Calculated properties

r2SCAN run on monoclinic BaMo2TeO9 finished: maximum Pockels coefficient r_max = 9.00 pm/V, maximum n³r = 78.6 pm/V, highest n³r normalized by the relative permittivity in the field direction = 3.63 pm/V
r2SCAN run on HfTi7N8 [#225], at 300 K finished: 50% quantile of the κL-weighted phonon frequency distribution = 99 cm⁻¹, 90% quantile of the κL-weighted phonon frequency distribution = 207 cm⁻¹
r2SCAN+U run on CaCrB3O7 [#67] finished: 1D u_rms(Ca) at 298 K = 0.092 Å, 1D u_rms(Cr) at 298 K = 0.051 Å, 1D u_rms(B) at 298 K = 0.059 Å, 1D u_rms(O) at 298 K = 0.063 Å
r2SCAN run on Ba3ZnRu2O9 [#164], at 300 K finished: 50% quantile of the κL-weighted phonon frequency distribution for a 100 nm grain size = 85 cm⁻¹, 90% quantile of the κL-weighted phonon frequency distribution for a 100 nm grain size = 258 cm⁻¹
r2SCAN+rVV10 and r2SCAN run on CuInTeS [Cc] finished: C44 = 34.8 GPa, C55 = 35.8 GPa, C66 = 15.0 GPa, C15 = 1.0 GPa, C25 = -0.6 GPa, C35 = -0.5 GPa
r2SCAN+U run on α-NaMnO2 [C2/m], at 300 K finished: 50% quantile of the κL-weighted phonon frequency distribution for a 100 nm grain size = 179 cm⁻¹, 90% quantile of the κL-weighted phonon frequency distribution for a 100 nm grain size = 361 cm⁻¹
r2SCAN with spin–orbit coupling run on BaCaAs2 [#187], electrons (remark: The undoped crystal's own electrons and holes change the coefficient by 10 μV/K or more up to 10¹⁸ per cm³ at 300 K, up to 10¹⁹ at 600 K and up to 10¹⁹ at 900 K, and the second set's often at heavier doping and lower temperature too. Those values hang on the gap, and on giving electrons and holes the same relaxation time. r2SCAN usually makes a gap too narrow. HSE06 gives these bands a gap of 0.44 eV) finished: thermoelectric power at 600 K and a carrier density of 1e+18 cm⁻³ = -149 uV/K, thermoelectric power at 600 K and a carrier density of 1e+19 cm⁻³ = -204 uV/K, thermoelectric power at 600 K and a carrier density of 1e+20 cm⁻³ = -115 uV/K
r2SCAN run on AgZnPdF6 [#15], at 300 K finished: 50% quantile of the κL-weighted phonon frequency distribution for a 100 nm grain size = 47 cm⁻¹, 90% quantile of the κL-weighted phonon frequency distribution for a 100 nm grain size = 124 cm⁻¹